First-principles data

1. triclinic GaBa2HP4O14 [P-1, No. 2]: DFT-r2SCAN main component V_zz of the EFG tensor at Ba 5.61 ×10²¹ V/m², asymmetry parameter of the electric field gradient at Ba 0.70, abs(C_Q) for Ba 32.0 MHz, highest NQR transition frequency for Ba 17.3 MHz, main component V_zz of the EFG tensor at Ga -1.04 ×10²¹ V/m², asymmetry parameter of the electric field gradient at Ga 0.81
2. tetragonal AuRuCa2N [P4/mmm, No. 123]: DFT-r2SCAN main component V_zz of the EFG tensor at Ca -3.82 ×10²¹ V/m², asymmetry parameter of the electric field gradient at Ca 0.69, abs(C_Q) for Ca 3.77 MHz, highest NQR transition frequency for Ca 0.767 MHz, main component V_zz of the EFG tensor at Ru -24.9 ×10²¹ V/m², asymmetry parameter of the electric field gradient at Ru 0.00
3. orthorhombic SnTi3 [Cmcm, No. 63]: DFT-r2SCAN main component V_zz of the EFG tensor at Sn 2.86 ×10²¹ V/m², asymmetry parameter of the electric field gradient at Sn 0.01
4. rhombohedral InRh3Ca2 [R-3m, No. 166]: DFT-r2SCAN main component V_zz of the EFG tensor at In -14.6 ×10²¹ V/m², asymmetry parameter of the electric field gradient at In 0.00, abs(C_Q) for In 272 MHz, highest NQR transition frequency for In 45.4 MHz